Calculated properties

Au2Cu (P-62m), (10-10) surface, 19.5 Å thick; PBEsol; work function 5.0 eV
Ca3NiAl3Si2 (P-62m), (10-10) surface, 11.8 Å thick; PBEsol; work function 3.1 eV
CrIr5 (Cmmm), (010) surface, 5.7 Å thick; r2SCAN+SOC (remark: doubtful); work function 5.2 eV
YCo2BGe, (100) surface slab, around 7 Å in thickness, indices relative to the ordered structure's axes; HSE06; work function 3.8 eV
PdZn5 (P-62m), (10-10) surface, 16.3 Å thick; HSE06 (remark: doubtful); work function 3.9 eV
Nb2MnSi2 (P4/mbm), (100) surface, 6.3 Å film; r2SCAN+rVV10 (remark: not the ground state); work function 4.1 eV
Hf2Ge (I4/mcm), (101) surface, 10.2 Å thick; r2SCAN; work function 3.5 eV
palladium monosulfide (P63/mmc), (11-20) surface, 5.4 Å thick; PBEsol; work function 5.2 eV
Au2In (I4/mcm), (101) surface, 11.4 Å thick; PBEsol; work function 4.6 eV
WRu2Zn (Fm-3m), (110) surface, 8.6 Å thick; PBEsol; work function 4.9 eV
MoIr3Al2 (P4/mmm), (110) surface, 10.2 Å thick; PBEsol; work function 4.9 eV
Mg2PtPd3 (Cmmm), (100) surface, 4.0 Å thick; r2SCAN; work function 4.5 eV
FrK2As (Fm-3m), (110) surface, 8.8 Å thick; PBEsol; work function 2.5 eV
TiNbMo2 (Fm-3m), (110) surface, 8.9 Å thick; r2SCAN; work function 4.5 eV
Sc2HfGe2 (P4/mbm), (100) surface, 7.1 Å film; r2SCAN; work function 3.6 eV
TiNb, (110) film, about 14 Å thick; r2SCAN; work function 4.6 eV
VMn3Te8, sheet; HSE06; work function 5.2 eV
ScNiSn (P-62m), (10-10) surface, 18.5 Å thick; BEEF-vdW; work function 3.9 eV
Pt4Pd5Ge4 (I4/m), (101) surface, 7.4 Å thick; PBEsol; work function 5.1 eV
Ta2NbCo9 (R-3m), (0001) surface, 18.5 Å film; PBEsol; work function 5.0 eV
Co2PdNi4 (R3m), (11-20) surface, 5.0 Å thick; r2SCAN; work function 4.4 eV
wolfram (Pm-3n), (110) surface, 11.6 Å thick; HSE06; work function 4.7 eV [measured: W (Im-3m): work function 5.3 eV (single crystal, (110) face, Richardson work function, from slope of Richardson plot, thermionic emission)]
ZrMoTe4 (Cm), sheet, 1 layer; v2-sregTM; work function 5.3 eV
CoNi2Te2 (Ibam), (010) surface, 10.4 Å film; MS-B86bl; work function 4.2 eV